We ran HSE06+D3 on Bi2In2Te3S3 (space group Pm) and found that its length of lattice vector a is 7.221 Å, its b is 4.049 Å, its unit-cell edge length c is 10.08 Å, its ρ is 6.432 g/cm³, its average nearest-neighbor distance ⟨d_NN⟩ is 2.734 Å and its conventional unit-cell parameter β is 99.27 degrees.